Simulation summary

SrCa8Pd6 (R-3), (0001) surface, 12.0 Å film; PET-OMat-S (machine-learned potential); surface energy: 0.38 J/m2
CaCu5-type lanthanum pentanickel (P6/mmm, no. 191); DFT-LDA; density of states within about 0.4 eV of the Fermi level: 1.211 states/eV per atom; largest spin moment on one atom: 0.001 μB; spin polarisation near the Fermi level: -22.62 %
Ba4ZnHgAsP3 (P1); HSE (remark: doubtful: it includes the strain energy of another functional's geometry); energy of mixing from Ba4Hg2AsP3 and Ba4Zn2AsP3 in the P1 structure: 6.511 meV/atom
tin dioxide(0 0 1) surface (Fd-3m, no. 227), 11.2 Å thick film; r²SCAN; ionization energy: 6.53 eV; vs observed: SnO2 (P42/mnm): ionisation energy 8.6 eV
Sc2NiIn2Sn4 (Cmmm), (100) surface, 4.2 Å film; r²SCAN; mean distance to the nearest neighbour: 2.799 Å; distance between the film's outermost nuclei: 2.382 Å; shortest distance between two atoms: 2.619 Å
Mg14AlSn (Amm2, no. 38), neutral Ar at an interstitial site (Ar_i), 32-site supercell; GGA-PBEsol; density of states within about 0.4 eV of the Fermi level: 0.388 states/eV per atom
YSc3Al4O12 (Pm, no. 6); GGA-PBEsol; longitudinal speed of sound in a polycrystal: 9.056 km/s; transverse speed of sound in a polycrystal: 5.125 km/s; elastic Debye temperature: 801.4 K
EuHgPb(10-10) surface (P63mc, no. 186), 8.6 Å thick film; r²SCAN; largest spin moment on one atom: 6.578 μB
HfTi2Fe3Rh3Ga3 (Imm2, no. 44); GGA-PBEsol; volume: 13.3 Å³/atom
BaZn2Al(11-20) surface (R-3m, no. 166), 6.6 Å thick film; HSE12s; density of states within about 0.2 eV of the Fermi level: 0.420 states/eV per atom
MgPb4S2Se3(11-20) surface (R3m, no. 160), 4.2 Å thick film; HISS+SOC (remark: doubtful: the cells may differ in a second way, such as a distortion that only some of them made, so their differences needn't come from the stated change); theoretical band gap: 2.45 eV
La2BiTe(0 0 1) surface (I41/amd, no. 141), 9.7 Å thick film; HSE; theoretical band gap: 0.00 eV